DFT results

When Al4B4P2Sb5As in P1 is calculated with r2SCAN meta-GGA, the mixing enthalpy with respect to Cm Al<sub>2</sub>B<sub>2</sub>PAs<sub>3</sub> and Cm Al<sub>2</sub>B<sub>2</sub>PSb<sub>3</sub> is 45.23 meV/atom.